First-principles data

Calculations on AgNi3 (space group Pm-3m) with PBEsol yield a Debye temperature from elastic wave velocities of 413.3 K.
With SevenNet-0 (machine-learned potential), we obtain for CdMgO2 (space group I-42d) a Debye temperature from elastic wave velocities of 350.1 K.